Simulation summary

La4Ga2O (space group I4/mmm, No. 139)
functional: r2SCAN
elastic constant (C11): 123 GPa
elastic constant (C12): 37.8 GPa
elastic constant (C13): 38.4 GPa
elastic constant (C33): 74.5 GPa
elastic constant (C44): 16.0 GPa
elastic constant (C66): 35.2 GPa

Cu5AgZn2 (space group Amm2, No. 38)
functional: r2SCAN
elastic constant (C44): 38.4 GPa
elastic constant (C55): 36.1 GPa
elastic constant (C66): 33.8 GPa

Tm3Cu4Ge4 (space group Immm, No. 71)
functional: r2SCAN
elastic constant (C11): 217 GPa
elastic constant (C12): 74.5 GPa
elastic constant (C13): 55.2 GPa
elastic constant (C22): 194 GPa
elastic constant (C23): 60.1 GPa
elastic constant (C33): 223 GPa

SnGe2TeSe2 (space group Cmc2_1, No. 36)
functional: r2SCAN+rVV10
elastic constant (C11): 108 GPa
elastic constant (C12): -1.4 GPa
elastic constant (C13): 2.2 GPa
elastic constant (C22): 74.1 GPa
elastic constant (C23): -5.2 GPa
elastic constant (C33): 92.7 GPa